Simulation summary

layered hexagonal GaN co-doped with 8.33 cat% Li and 8.33 cat% P, held flat, zero pressure, one Ga40Li4P4N48 SQS
functional: r2SCAN+rVV10
average volume per cation: 21.54 Å^3
axial ratio: 1.401

*RhCl(PF3)2 + *B → *Rh(PF3)2 + *BCl on Rh(100)
functional: harmonic transition-state theory on optB88-vdW//rev-vdW-DF2
remark: the same calculation in rev-vdW-DF2 missed its lab check on barriers; a ligand is bound by another atom than usual; the barrier may be far too high, as the path may not begin at the reactant's lowest pose
log10 of the reverse rate constant in s⁻¹ at 300 °C, per site at unit coverages: 7.9

gaseous Hf(OMe)3(OSiMe3), name: trimethoxo(trimethylsiloxo)hafnium
functional: r2SCAN-D4//ωB97X-D3(BJ)
remark: not checked against measurements
vertical IP: 8.46 eV
first adiabatic ionization energy: 8.53 eV

monoclinic zirconium(IV) oxide, Mn_Zr center, charge +1, spin 2, about C1 symmetry, nucleus: Zr with 7 O at 2.04 to 2.28 Å, 3.14 Å from the atom with the most spin
functional: r2SCAN on HSE06 geometries
remark: hardly checked against measurements for such a metal; the isotropic part is numerically unsure by about 3 MHz; the isotropic part lacks core polarization; in a test radical the isotropic part was over 25% off the all-electron value
a_iso(⁹¹Zr): -3.17 MHz

amorphous In-Zn-O with In:Zn = 1:3, O atom (bonded to 1 In and 3 Zn; 3.13 Å from the defect) at an O vacancy (charge 0; the missing O was bonded to 2 In and 1 Zn; nearest metals Zn at 1.2 Å, In at 1.9 Å, In at 2.1 Å, Zn at 3.2 Å and Zn at 3.4 Å)
functional: HSE06 on r2SCAN geometries
remark: such values missed their lab check; a learned potential made the glass
C_Q (e²qQ/h) of ¹⁷O: 2.32 MHz

RuCp2 adsorbed on α-cristobalite SiO2(101) with 4.9 NH2 per nm², undissociated, 0.61 molecules/nm²
functional: RPBE-D3//r2SCAN+rVV10
remark: not checked against measurements; the surface is metastable, as it has a lower form
ΔE_ads (negative means binding): -0.78 eV

rhombohedral IGZO (space group R3m), Co_Zn center, ordered structural model, uncharged defects at 1 × 10²⁶ m⁻³, 3 unpaired electrons per defect, orientation-averaged
functional: PBEsol (partly with r2SCAN force constants) + T-matrix and Boltzmann transport
remark: the same calculation in r2SCAN missed its lab check; leaves out scattering by the defect's spin or reorientation; the real, disordered material conducts heat much less well; sensitive to a small gap between the defect's levels
lattice thermal conductivity κ_L at 300 K in the mass-only approximation for defect scattering: 22.7 W/mK
lattice thermal conductivity κ_L at 300 K including only the force-constant perturbation of the defect: 22.5 W/mK

bare C54-TiSi2(001), surface Ti atom (bonded to 8 Si, and to P of the adsorbate; 0.1 Å below the adsorbate-free surface's top heavy atom) beside intact adsorbed PCl3, coverage 0.64 per nm²
functional: r2SCAN ΔSCF on r2SCAN+rVV10 geometries
remark: its lab check passed, but had no case like this; the thin slab distorts; the surface is metastable, as it has a lower form; at best metastable, as a reacted form is lower
Ti 2p3/2 core-level shift with respect to the substrate line: 0.05 eV
Ti 2p3/2 XPS shift due to initial-state effects, measured from the substrate's own peak: 0.26 eV
Ti 2p3/2 final-state shift vs. the substrate line: -0.21 eV

unmodified nickel (111), ordered monolayer of the sulfonic acid C12H26O3S (R-SO3H → RSO3* + ½ H2, R = dodecyl), 1-molecule cell, 4.81 molecules/nm²
functional: r2SCAN+rVV10 on rev-vdW-DF2 geometries
remark: this kind of calculation missed its lab check; such changes were mostly too negative
ΔWF upon coating: -0.36 eV

the reaction TiF3* → TiF2* + F* on Si/Ti-terminated Ti5Si3(0001)
functional: harmonic transition-state theory on rev-vdW-DF2
remark: this method missed its lab check on barriers; the program warned about an electronic state
log10 k_f(200 °C) in s⁻¹: 6.5
log10 k_f(300 °C) in s⁻¹: 7.6
log10 k_f(400 °C) in s⁻¹: 8.4
log10 of the reverse rate constant in s⁻¹ at 300 °C, per site at unit coverages: 4.1

amorphous InGaZnO_x (In/Ga/Zn molar ratio 2/1/3), O atom (neighbours Zn at 1.99 Å (which has 4 O), Zn at 2.04 Å (4 O), Zn at 2.06 Å (4 O), In at 2.21 Å (5 O); 3.72 Å from the defect) at interstitial H (charge -1; as H on metal; nearest metals Zn at 1.7 Å, Zn at 1.7 Å, Zn at 2.5 Å, Zn at 2.7 Å and In at 3.0 Å)
functional: HSE06 on r2SCAN geometries
remark: such values missed their lab check; a learned potential made the glass; usually not the lowest form at this charge; includes a lasting rearrangement of the glass
C_Q (e²qQ/h) of ¹⁷O: -1.00 MHz
electric-field-gradient (EFG) asymmetry η: 0.58

wurtzite zinc oxide (space group P63mc), K dopant on a Zn site, 1×10²⁰ cm⁻³ of defects in the -1 charge state, neglecting phonon-carrier scattering
functional: PBEsol (partly with r2SCAN force constants) + T-matrix and Boltzmann transport
remark: the same calculation in r2SCAN missed its lab check on dopants that give free carriers; the longest shear waves are probably too slow
average phonon-defect scattering rate at 0.5 THz due to the mass difference only: 0.0020 ns⁻¹
average phonon-defect scattering rate at 1 THz due to the mass difference only: 0.030 ns⁻¹

clean β-Ga2O3(010) slab, Ge atom (in GeH3; bonded to 3 H, and to O of the surface) of reacted GeH4 (split into GeH3 (on O) and H (on Ga)), surface coverage 0.73 nm⁻²
functional: r2SCAN on r2SCAN+rVV10 geometries
remark: the surface is metastable, as it has a lower form; other products may be lower
ground-state q_Bader(Ge): 1.58 e
Bader atomic charge q(Ge) in the core-hole final state, hole charge counted: 1.67 e
increase in the adsorbate's Bader electron population with the core hole (an overestimate of the charge transfer): 0.30

Ta(110) (clean surface), C atom (bonded to 3 H and Si; one of 3 alike) of intact adsorbed SiMe3(NMe2), surface coverage 0.81 nm⁻²
functional: RPBE ΔSCF on r2SCAN+rVV10 geometries
remark: its lab check passed, but had no case like this; the hole is probably overscreened in this small cell; a charge-transfer final state, so the main line may lie higher
C 1s core-level binding energy (CLBE, Fermi-level reference, aligned to one measured peak): 285.23 eV

the gas-phase insertion TaI5 + GeH2 → Ta(GeH2I)I4
functional: r2SCAN-D4//ωB97X-D3(BJ)
remark: the same calculation in ωB97M-V missed its lab check on transition metals' reaction enthalpies; the bond is only partly broken in the product
enthalpy of reaction at 298 K: -183.2 kJ mol⁻¹

slab model of the antipolar orthorhombic Pbca Hf0.5Zr0.5O2 (001) surface (free-standing, 4 cation layers), indices based on a 10.0 × 5.2 × 5.1 Å unit cell, layered Hf/Zr ordering, bare surfaces
functional: r2SCAN on r2SCAN+rVV10 geometries
remark: not checked against measurements; it may have no barrier to the lower form; only metastable
γ_surf (mean of both faces): 1.86 J/m2
relative energy ΔE referenced to monoclinic P21/c bulk: 803.0 meV per cation
absolute electrostatic potential energy difference between the vacuum regions on either side of the slab: 0.00 eV

fluorinated monoclinic HfO2(-111) surface at a F coverage of 18.3 nm⁻², ligand transfer F* + SnCl4 → Cl* + SnFCl3, which hands Cl to a top Hf atom (originally bonded to 5 F and 3 O), 1.31 nm² supercell
functional: r2SCAN+rVV10
remark: the starting site has a lower form; the surface is metastable, as it has a lower form
ΔZPE of adsorption before reaction: 0.01 eV
reaction ZPE change, ΔZPE_rxn (separated products minus separated reactants): -0.01 eV

the reaction HCl* → Cl* + H* on Al-terminated Al3Ta(110) precovered with 9.3 C per nm², 1.4 nm² cell
functional: rev-vdW-DF2
remark: this method missed its lab check on clean surfaces' barriers; the layer has a lower arrangement that the search missed; the barrier may be far too high, as the path may not begin at the reactant's lowest pose; the surface itself rearranges; the layer rearranges into a higher form than its reference, and a lower one may exist; the search may have missed a lower arrangement of the layer; may include a further rebuilding of the surface
difference in gas-referenced transition-state energy between the covered and clean surfaces (covered − clean): 0.22 eV

gaseous ZrCl3(NEtMe), name: trichloro(ethylmethylamido)zirconium
functional: binary-encounter-Bethe (BEB) theory on G0W0 levels//ωB97X-D3(BJ)
remark: not checked against measurements
total electron-impact ionization cross section at 70 eV: 25.5 Å²
total electron-impact ionization cross section at 100 eV: 24.6 Å²
total electron-impact ionization cross section at 200 eV: 19.2 Å²
total electron-impact ionization cross section at 500 eV: 11.1 Å²
total electron-impact ionization cross section at 1000 eV: 6.71 Å²

antimony cluster of 4 atoms on Ru(0001) precovered with a complete H layer in fcc threefold hollows, lowest-energy structure found, unreacted with the surface
functional: r2SCAN+rVV10
remark: this method missed its lab check
E_b = (E_slab + n E_atom − E_cluster/slab)/n: 3.23 eV
reaction energy for dissociation into adsorbed fragments of 2 and 2 atoms: -0.44 eV

sixfold-coordinated site on ScF3(100), reaction Sc* + 3 F* + HCOOH(g) → Sc vacancy + ScF2(HCOO)(g) + HF(g) at a top Sc atom (originally bonded to 6 F), 1.62 nm² supercell
functional: ωB97M-V//r2SCAN+rVV10
remark: r2SCAN+rVV10 missed its lab check on which materials etch; includes a rearrangement of the surface; the vacancy's form may be peculiar to r2SCAN+rVV10
energy of the overall reaction per atom removed: 4.22 eV

rhombohedral BaTiO3 (space group R3m), Mn on Ti's site
functional: DD-RSH-CAM
remark: a further charge may be stable; this method missed its lab check
most positive stable charge state: 3 e

BaTiO3 crystallized in a perovskite lattice, (001) film clamped to the lattice of LaNiO3, space group P4mm, pseudocubic axes a ≤ b, single domain at 0 K and fixed strain
functional: r2SCAN+rVV10 with PBEsol's Born charges and ε∞
remark: this method missed its lab check; the cell is polar, so this may be a frozen ferroelectric's response
average static dielectric constant: 33.7
out-of-plane static κ: 16.1
a-axis static dielectric constant: 42.5
static dielectric constant along b: 42.5
static relative permittivity along the c axis: 16.1

hexagonal niobium disilicide (space group P6_222), Ru impurity, Δμ_i ≤ 0 and vacancy E_f ≥ 0 as the only bounds on the rich limits, no limits from other compounds
functional: RPBE on r2SCAN geometries
remark: not checked against measurements
activation energy for interstitial diffusion at equilibrium under Nb-rich conditions, referenced to the most stable site: 3.33 eV
activation energy for interstitial diffusion at equilibrium under Si-rich conditions, referenced to the most stable site: 4.91 eV